corundum (aluminum(III) oxide), Ca dopant on an Al site next to a Ga dopant on an Al site (Ca_Al–Ga_Al), charge 0, spin 1/2, about C1 symmetry, nucleus: Al with 6 O at 1.84 to 1.95 Å, 1.95 Å from the atom with the most spin by HSE06 hybrid DFT => e²qQ/h of ²⁷Al 4.22 MHz, η 0.59, N↑ − N↓ in the atom's Voronoi cell 0.002 electrons, atomic s spin population ρs (PAW sphere) -0.001 electrons, Nd↑ − Nd↓ in the atom's PAW sphere 0.002 electrons